DFT results

Al3 Fe10 Pt17 (C2) by r2SCAN => modulus of elasticity in shear 76 GPa, Young's modulus (Y) 204 GPa
Ag1 C2 Hf3 (P63/mmc), He at an interstitial site by r2SCAN => single-atom helium binding energy in the host -1.97 eV, effective volume of one added helium atom 5.2 Å^3, Δμ_tot of the cell upon incorporation of a single He atom -0.69 Bohr magnetons
Cd1 Ga1 N1 O1 (Pca21) by r2SCAN => K_0 148 GPa
As1 Co1 S1 (P213) by r2SCAN => theoretical smallest direct band-gap energy E_g,dir 1.41 eV